Computed values

Task: estimate the HSE06 result for LiYbTe2 (R-3m, #166).
Answer: elastic constant C13 22.37 GPa, elastic constant C33 58.21 GPa, elastic constant C44 17.11 GPa, Poisson's ratio (Hill average) 0.257, longitudinal speed of sound in a polycrystal 3.193 km/s and transverse speed of sound in a polycrystal 1.825 km/s